Calculated properties

Within DFT (PBEsol), W_Ru at an edge ⟨a⟩ dislocation with a prismatic glide plane in Ru (space group P6<sub>3</sub>/mmc, #194) (1/3⟨11-20⟩(1-100) slip system, line direction ξ = [0001], 1 defect per 8.5 Å of line length) is found to have a d<sub>NN</sub>(W) at the dislocation core of 2.57 angstrom, a Löwdin charge on W at the dislocation core of 0.24 e, a core-centre distance of the minimum-energy site of 3.4 angstrom and a percentage excess in Voronoi volume at its preferred site in the pristine core of 9.2 %.